Calculated properties

| Formula | Case | Functional | Remark | Relative permittivity normal to the film between −1 and +1 MV/cm | out-of-plane induced polarization at 1 MV/cm [μC/cm²] | Dielectric energy storage density under a field of 1 MV/cm perpendicular to the film [J/cm³] |
|---|---|---|---|---|---|---|
| MgO:Be (rock salt, 2 Be_Mg in 16 f.u.) | one quasi-random cell, (001) film clamped to the lattice of TiN, space group P1, pseudocubic axes a ≤ b, single domain at 0 K and fixed strain | LDA | not checked against measurements; r2SCAN+rVV10 misses the rise in permittivity seen in real (Be,Mg)O films | 9.05 | 0.71 | 0.36 |